Computed values

When a surface Mg atom (bonded to 5 O, and to Cl of the adsorbate; 0.1 Å above the adsorbate-free surface's top heavy atom; one of 2 alike) beside the adsorbed product of the step Si2Cl6 → SiCl3* + SiCl3* (SiCl3 = trichlorosilyl) on bare MgO (100) substrate (coverage 0.71 per nm²) is calculated with PBEsol ΔSCF on r2SCAN+rVV10 geometries (remark: its lab check passed, but had no case like this; its calibration, in a metal, may not carry over; the product may have lower forms), the Mg 2p3/2 BE (vs. E$_{vac}$ of the adsorbate-free surface, one-point calibration to experiment) is 53.55 eV.